We ran SevenNet-l3i5 (machine-learned potential) on Ba₃Si₂ (P4₃2₁2) and found that its elastic constant C44 is 16.51 GPa, its Poisson's ratio (Hill average) is 0.350, its longitudinal speed of sound in a polycrystal is 2.857 km/s, its transverse speed of sound in a polycrystal is 1.371 km/s and its elastic Debye temperature is 141.3 K.
We ran SevenNet-l3i5 (machine-learned potential) on PbGe₃ (P3m1) and found that its elastic constant C44 is 12.42 GPa.
When Ta₂Hf₂CN₃ (P-6m2) is calculated with PET-OMAD-S (machine-learned potential), the elastic constant C44 is 187.2 GPa, the Poisson's ratio (Hill average) is 0.268, the longitudinal speed of sound in a polycrystal is 5.843 km/s, the transverse speed of sound in a polycrystal is 3.288 km/s and the elastic Debye temperature is 486.4 K.
When Pb₂TeS (R-3m) is calculated with PET-OMat-S (machine-learned potential), the elastic constant C44 is 34.70 GPa, the Poisson's ratio (Hill average) is 0.280, the longitudinal speed of sound in a polycrystal is 2.978 km/s, the transverse speed of sound in a polycrystal is 1.647 km/s and the elastic Debye temperature is 173.9 K.
We ran PBE on Ga₃SbAs₂ (P3m1) and found that its elastic constant C44 is 31.04 GPa, its Poisson's ratio (Hill average) is 0.241, its Vickers hardness (empirical estimate) is 5.042 GPa, its longitudinal speed of sound in a polycrystal is 4.361 km/s, its transverse speed of sound in a polycrystal is 2.548 km/s and its elastic Debye temperature is 284.4 K.
When Ge₃STe₂ (P-3m1) is calculated with PET-OMAD-S (machine-learned potential), the elastic constant C44 is 52.82 GPa.
We ran PET-OMat-S (machine-learned potential) on 6H-SiC (P6₃mc) and found that its elastic constant C44 is 159.0 GPa. Experiment gives it a C44 of 168 GPa (6H, 70 to 300 K).
We ran r2SCAN+D3(BJ) on AuIn₂ (Fm-3m) and found that its elastic constant C44 is 26.99 GPa, its Poisson's ratio (Hill average) is 0.358, its longitudinal speed of sound in a polycrystal is 3.229 km/s, its transverse speed of sound in a polycrystal is 1.518 km/s and its elastic Debye temperature is 178.3 K. As measured, AuIn2 (Fm-3m) has a Debye temperature of 187 K (CaF2 type, calorimetric, extrapolated to 0 K).